Computed values

Calculations on a 3-layer stack of MoS2 in AbA BcB CaC stacking (sites lettered from the bottom, anions in capitals) with HSE06 on r2SCAN+rVV10 geometries (remark: not checked against measurements) yield a valence band maximum relative to the vacuum above (at Γ) of -5.875 eV, a share of the valence band maximum on layer 1 from the bottom of 16 %, a share of the valence band maximum on layer 2 from the bottom of 57 %, a share of the valence band maximum on layer 3 from the bottom of 26 %, a conduction band minimum relative to the vacuum above (at K) of -4.317 eV and a share of the conduction band minimum on layer 1 from the bottom of 100 %.
Calculations on untwisted double-layer WS2 with staggered AbA BcB stacking order (0.5 GPa out-of-plane compression, bottom-to-top site notation, anions capitalized) with HSE06 on r2SCAN+rVV10 geometries (remark: not checked against measurements) yield a valence band maximum relative to the vacuum above (at Γ) of -5.728 eV, a share of the valence band maximum on layer 1 from the bottom of 47 %, a share of the valence band maximum on layer 2 from the bottom of 53 %, a conduction band minimum relative to the vacuum above (at K) of -3.868 eV, a share of the conduction band minimum on layer 1 from the bottom of 100 % and a share of the conduction band minimum on layer 2 from the bottom of 0.00 %.